DFT results

r2SCAN with HSE06's shift run on Ge0.27As0.15Te0.28S0.3 glass (remark: a learned potential made the glass) finished: refractive index at 1550 nm = 3.310
r2SCAN with HSE06's shift run on amorphous Ge26Te74 (remark: a learned potential made the glass) finished: refractive index at 1550 nm = 4.467